Task: estimate the r2SCAN-D4/SMD//B3LYP-D4 result for the aqueous cleavage of the Si-O bond of Si(CH3)(OH)2-OH (a cluster model of a low-k organosilicate) by acid hydrolysis with H3O⁺ (3 further explicit waters, etchant at 1 mol/L, associative path) (remark: this method missed its lab check; probably too high, as the hydronium must stay beside the bond).
Answer: Gibbs energy barrier at 25 °C (largest rise from the reactants or any minimum reached first) 75.1 kJ/mol and log10 of the Eyring rate per bond in s⁻¹ (25 °C, 1 mol/L of etchant) -0.4

Task: estimate the LC-ωPBE-D3(BJ)/SMD//B3LYP-D4 result for the aqueous Ti(OH)₃-OTi(OH)₃ + OH⁻ reaction (Ti–O cleavage, TiO₂ cluster model) (no further explicit waters, etchant at 1 mol/L, hydrolysis) (remark: this method missed its lab check; the metal has fewer neighbors than in many solids, so may react far more easily than its film; the metal may hold too few waters; with so few waters the barrier may be far off; ωB97M-V's barriers on metals are below measured ones; forms with a further bridge, which can be much lower, were left out).
Answer: Gibbs energy barrier at 25 °C (largest rise from the reactants or any minimum reached first) 33.1 kJ/mol and log10 of the Eyring rate per bond in s⁻¹ (25 °C, 1 mol/L of etchant) 7.0

Q: What does ωB97M-V/C-PCM//B3LYP-D4 give for the Si–Si bond of the Si cluster Si(SiH₃)₂(OH)–SiH₃ oxidized by aqueous H₂O₂ in the presence of H₃O⁺ (3 further explicit waters, etchant at 1 mol/L, its parts already together, an alternative to the lowest path found, multistep oxidation) (remark: this method missed its lab check)?
A: The Gibbs energy barrier at 25 °C (largest rise from the reactants or any minimum reached first) is 131.6 kJ/mol.

Q: What does DLPNO-CCSD(T)/CBS//B3LYP-D4 plus ωB97M-V/SMD solvation give for the aqueous cleavage of the Si-Si bond of SiH(SiH3)2-SiH3 (a cluster model of silicon) by HF (1 further explicit water, etchant at 1 mol/L, associative path) (remark: this method missed its lab check)?
A: The Gibbs energy barrier at 25 °C (largest rise from the reactants or any minimum reached first) is 178.5 kJ/mol and the log10 of the Eyring rate per bond in s⁻¹ (25 °C, 1 mol/L of etchant) is -18.5.

Task: estimate the LC-ωPBE-D3(BJ)/SMD//B3LYP-D4 result for the aqueous oxidation of the Ge-Si bond of Ge(SiH3)2(OH)-SiH3 (a cluster model of SiGe) by peracetic acid with HF (3 further explicit waters, etchant at 1 mol/L, its parts already together, one-step oxidation) (remark: this method missed its lab check; ωB97M-V's barriers for Ge and SiGe are far above those from measured etch rates).
Answer: Gibbs energy barrier at 25 °C (largest rise from the reactants or any minimum reached first, even off the path) 88.0 kJ/mol and log10 of the Eyring rate per bond in s⁻¹ (25 °C, 1 mol/L of preassociated etchant) -2.6

Task: estimate the ωB97M-V/SMD//B3LYP-D4 result for the aqueous PAA + HF oxidation of the Si–Ge bond of SiH(GeH₃)(OH)–GeH₃, a SiGe cluster model (3 further explicit waters, etchant at 1 mol/L, its parts already together, multistep oxidation) (remark: this method missed its lab check; ωB97M-V's barriers for Ge and SiGe are far above those from measured etch rates).
Answer: Gibbs energy barrier at 25 °C (largest rise from the reactants or any minimum reached first) 81.4 kJ/mol and log10 of the Eyring rate per bond in s⁻¹ (25 °C, 1 mol/L of preassociated etchant) -1.5

Q: What does PBE0-D3(BJ)/SMD//B3LYP-D4 give for the aqueous cleavage of the Si-Si bond of SiH(SiH3)2-SiH3 (a cluster model of silicon) by F⁻ (2 further explicit waters, etchant at 1 mol/L, an alternative to the lowest path found, direct path with no adduct) (remark: this method missed its lab check; rough, as a constrained structure stands in for a saddle)?
A: The Gibbs energy barrier at 25 °C (largest rise from the reactants or any minimum reached first) is 111.5 kJ/mol.

Task: estimate the r2SCAN-D4/SMD//B3LYP-D4 result for Zr-N scission by HF₂⁻ at an oxidized Zr nitride surface (aqueous, cluster model ZrF₃-NHZr(OH)₃) (3 further explicit waters, etchant at 1 mol/L, a path on which the metal first binds the new group) (remark: this method missed its lab check; the metal has fewer neighbors than in many solids, so may react far more easily than its film; the metal may hold too few waters; ωB97M-V's barriers on metals are below measured ones; forms with a further bridge, which can be much lower, were left out).
Answer: Gibbs energy barrier at 25 °C (largest rise from the reactants or any minimum reached first) 58.0 kJ/mol and log10 of the Eyring rate per bond in s⁻¹ (25 °C, 1 mol/L of etchant) 2.6

Task: estimate the PBE0-D3(BJ)/SMD//B3LYP-D4 result for the wet-chemical oxidation of SiGe by aqueous peracetic acid as modeled at the Si-H bond of the SiH(GeH₃)(OH)-H cluster (3 further explicit waters, etchant at 1 mol/L, multistep oxidation) (remark: this method missed its lab check).
Answer: Gibbs energy barrier at 25 °C (largest rise from the reactants or any minimum reached first) 88.7 kJ/mol and log10 of the Eyring rate per bond in s⁻¹ (25 °C, 1 mol/L of etchant) -2.7

Task: estimate the ωB97M-V/C-PCM//B3LYP-D4 result for the aqueous cleavage of the Si-O bond of Si(OH)2-O in the ring Si(OH)2O(SiH2O)3 (a cluster model of SiO2) by H3PO4 with H3O⁺ (3 further explicit waters, etchant at 1 mol/L, its parts already together, associative path) (remark: this method missed its lab check).
Answer: Gibbs energy barrier at 25 °C (largest rise from the reactants or any minimum reached first) 75.7 kJ/mol and log10 of the Eyring rate per bond in s⁻¹ (25 °C, 1 mol/L of preassociated etchant) -0.5

Q: What does PBE0-D3(BJ)/SMD//B3LYP-D4 give for the aqueous cleavage of the Si-Si bond of SiF3-SiH2CH3 (a cluster model of carbon-doped silicon) by water (3 further explicit waters, in pure water, associative path) (remark: this method missed its lab check; a lower path may exist)?
A: The Gibbs energy barrier at 25 °C (largest rise from the reactants or any minimum reached first) is 127.7 kJ/mol and the log10 of the Eyring rate per bond in s⁻¹ (25 °C, in pure water) is -9.6.

Q: What does ωB97M-V/SMD//B3LYP-D4 give for the Sn–O scission reaction between HF and a water-solvated tin silicate cluster (SnF₃-OSi(OH)₃) (3 further explicit waters, etchant at 1 mol/L, a path on which the metal first binds the new group) (remark: this method missed its lab check; the metal has fewer neighbors than in many solids, so may react far more easily than its film; the metal may hold too few waters; ωB97M-V's barriers on metals are below measured ones; forms with a further bridge, which can be much lower, were left out)?
A: The Gibbs energy barrier at 25 °C (largest rise from the reactants or any minimum reached first) is 50.8 kJ/mol and the log10 of the Eyring rate per bond in s⁻¹ (25 °C, 1 mol/L of etchant) is 3.9.

Task: estimate the ωB97M-V/SMD//B3LYP-D4 result for the aqueous cleavage of the Ta-O bond of TaO(OH)2-OTaO(OH)2 (a cluster model of Ta2O5) by oxalic acid (3 further explicit waters, etchant at 1 mol/L, a path on which the metal first binds the new group) (remark: this method missed its lab check; the metal has fewer neighbors than in many solids, so may react far more easily than its film; the metal may hold too few waters; ωB97M-V's barriers on metals are below measured ones; forms with a further bridge, which can be much lower, were left out).
Answer: Gibbs energy barrier at 25 °C (largest rise from the reactants or any minimum reached first) 61.4 kJ/mol and log10 of the Eyring rate per bond in s⁻¹ (25 °C, 1 mol/L of etchant) 2.0

Q: What does ωB97M-V/C-PCM//B3LYP-D4 give for the aqueous oxidation of the Si-Si bond of Si(OH)-Si at a corner of a ten-atom cage cut from silicon and capped with H, as on a (111) face (a cluster model of silicon) by H2O2 with HF (3 further explicit waters, etchant at 1 mol/L, its parts already together, an alternative to the lowest path found, multistep oxidation) (remark: this method missed its lab check)?
A: The Gibbs energy barrier at 25 °C (largest rise from the reactants or any minimum reached first) is 114.1 kJ/mol.

Q: What does ωB97M-V/SMD//B3LYP-D4 give for the aqueous reaction of water with the InP model cluster In(OH)₂(H₂O)-PH₂ that breaks the In–P bond (no further explicit waters, etchant at 1 mol/L, hydrolysis) (remark: this method missed its lab check; the metal has fewer neighbors than in many solids, so may react far more easily than its film; the metal may hold too few waters; ωB97M-V's barriers on metals are below measured ones)?
A: The Gibbs energy barrier at 25 °C (largest rise from the reactants or any minimum reached first) is 109.8 kJ/mol and the log10 of the Eyring rate per bond in s⁻¹ (25 °C, in pure water) is -6.4.

Q: What does LC-ωPBE-D3(BJ)/SMD//B3LYP-D4 give for Si-Ge bond breaking by HF(aq) in SiGe modeled as a Si(GeH₃)(OH)₂-GeH₃ cluster (6 further explicit waters, etchant at 1 mol/L, associative path) (remark: this method missed its lab check; ωB97M-V's barriers for Ge and SiGe are far above those from measured etch rates)?
A: The Gibbs energy barrier at 25 °C (largest rise from the reactants or any minimum reached first) is 67.4 kJ/mol and the log10 of the Eyring rate per bond in s⁻¹ (25 °C, 1 mol/L of etchant) is 1.0.

Q: What does PBE0-D3(BJ)/SMD//B3LYP-D4 give for GeH(OH)₂–SiH₃ + H₃O⁺(aq) (Ge–Si acid hydrolysis, SiGe cluster model) (3 further explicit waters, etchant at 1 mol/L, an alternative to the lowest path found, direct path with no adduct) (remark: this method missed its lab check; probably too high, as the hydronium must stay beside the bond; ωB97M-V's barriers for Ge and SiGe are far above those from measured etch rates)?
A: The Gibbs energy barrier at 25 °C (largest rise from the reactants or any minimum reached first) is 210.7 kJ/mol.

Q: What does ωB97M-V/C-PCM//B3LYP-D4 give for GaF₂(H₂O)–NHGa(OH)₂(H₂O) + H₃O⁺(aq) (Ga–N acid hydrolysis, GaN cluster model) (3 further explicit waters, etchant at 1 mol/L, hydrolysis) (remark: this method missed its lab check; the metal has fewer neighbors than in many solids, so may react far more easily than its film; the metal may hold too few waters; ωB97M-V's barriers on metals are below measured ones; forms with a further bridge, which can be much lower, were left out)?
A: The Gibbs energy barrier at 25 °C (largest rise from the reactants or any minimum reached first) is 85.5 kJ/mol and the log10 of the Eyring rate per bond in s⁻¹ (25 °C, 1 mol/L of etchant) is -2.2.

Task: estimate the r2SCAN-D4/SMD//B3LYP-D4 result for Al-N bond breaking by HBr(aq) in AlN modeled as an Al(OH)₂(H₂O)-NHAl(OH)₂(H₂O) cluster (3 further explicit waters, etchant at 1 mol/L, its parts already together, a path on which the metal first binds the new group) (remark: this method missed its lab check; the metal has fewer neighbors than in many solids, so may react far more easily than its film; the metal may hold too few waters; ωB97M-V's barriers on metals are below measured ones; forms with a further bridge, which can be much lower, were left out).
Answer: Gibbs energy barrier at 25 °C (largest rise from the reactants or any minimum reached first) 75.7 kJ/mol and log10 of the Eyring rate per bond in s⁻¹ (25 °C, 1 mol/L of preassociated etchant) -0.5

Q: What does PBE0-D3(BJ)/SMD//B3LYP-D4 give for the aqueous cleavage of the Sc-N bond of ScCl2(H2O)-NHSc(OH)2(H2O) (a cluster model of ScN) by acid hydrolysis with H3O⁺ (3 further explicit waters, etchant at 1 mol/L, hydrolysis) (remark: this method missed its lab check; the metal has fewer neighbors than in many solids, so may react far more easily than its film; the metal may hold too few waters; ωB97M-V's barriers on metals are below measured ones; forms with a further bridge, which can be much lower, were left out)?
A: The Gibbs energy barrier at 25 °C (largest rise from the reactants or any minimum reached first) is 59.0 kJ/mol and the log10 of the Eyring rate per bond in s⁻¹ (25 °C, 1 mol/L of etchant) is 2.5.

Q: What does ωB97M-V/C-PCM//B3LYP-D4 give for aqueous-phase Si–Br bond breaking induced by the OH⁻ ion in Si(SiH₃)₃–Br (model cluster for halogen-etched silicon) (3 further explicit waters, etchant at 1 mol/L, direct path with no adduct) (remark: this method missed its lab check; rough, as its top isn't a saddle)?
A: The Gibbs energy barrier at 25 °C (largest rise from the reactants or any minimum reached first) is 36.5 kJ/mol and the log10 of the Eyring rate per bond in s⁻¹ (25 °C, 1 mol/L of etchant) is 6.4.

Task: estimate the ωB97M-V/SMD//B3LYP-D4 result for the aqueous cleavage of the Si-O bond of Si(OH)2F-OSiH3 (a cluster model of SiO2) by water (2 further explicit waters, in pure water, associative path) (remark: this method missed its lab check).
Answer: Gibbs energy barrier at 25 °C (largest rise from the reactants or any minimum reached first) 62.2 kJ/mol and log10 of the Eyring rate per bond in s⁻¹ (25 °C, in pure water) 1.9

Q: What does LC-ωPBE-D3(BJ)/SMD//B3LYP-D4 give for the aqueous reaction of water with the SiO₂ model cluster Si(OH)₂F-OSi(OH)₃ that breaks the Si–O bond (2 further explicit waters, in pure water, associative path) (remark: this method missed its lab check)?
A: The Gibbs energy barrier at 25 °C (largest rise from the reactants or any minimum reached first) is 58.7 kJ/mol and the log10 of the Eyring rate per bond in s⁻¹ (25 °C, in pure water) is 2.5.

Q: What does LC-ωPBE-D3(BJ)/SMD//B3LYP-D4 give for the aqueous cleavage of the Ge-Si bond of Ge(SiH3)3-SiH3 (a cluster model of SiGe) by water (helped by NH3) (3 further explicit waters, etchant at 1 mol/L, an alternative to the lowest path found, direct path with no adduct) (remark: this method missed its lab check; ωB97M-V's barriers for Ge and SiGe are far above those from measured etch rates)?
A: The Gibbs energy barrier at 25 °C (largest rise from the reactants or any minimum reached first) is 190.4 kJ/mol.